First-principles data

SiC in P6_3mc, hexagonal, W substituting for Si at an a-type threading edge dislocation (TED), 4H polytype, Burgers vector 1/3⟨11-20⟩, line along [0001], glide plane (1-100), lowest core structure found, one defect per 10.1 Å of line by dielectric-dependent r2SCAN hybrid on r2SCAN geometries (remark: the same calculation in r2SCAN missed its lab check in Si; may not be converged with the cell's size; a better reconstructed core would probably bind less) → binding energy to the dislocation (positive if they attract, Fermi level at mid-gap, charge 0 at the core and +1 in the bulk) 3.93 eV